At the r2SCAN ΔSCF on r2SCAN+rVV10 geometries level, a C atom (bonded to 3 H and C; one of 3 alike) of intact adsorbed Y(EtCp)3 on (101)-oriented α-cristobalite SiO2 with a single-silanol surface concentration of 4.9 × 10¹⁴ cm⁻² (adsorbate coverage of 0.61 per nm²) (remark: not checked against measurements) shows a core-level C 1s binding-energy shift (relative to C bonded to 3 H and C in gaseous Y(EtCp)3, a mean over 3 such atoms) of -0.41 eV, an initial-state part of the C 1s shift (relative to C bonded to 3 H and C in gaseous Y(EtCp)3, a mean over 3 such atoms) of -0.09 eV and a final-state (screening) part of the C 1s shift (relative to C bonded to 3 H and C in gaseous Y(EtCp)3, a mean over 3 such atoms) of -0.32 eV.